DFT results

Formula; Space group; Functional; Average volume per atom [Å^3/atom]
gold zinc germanide Au5Zn4Ge; P4/mmm, No. 123; GGA-PBEsol; 15.8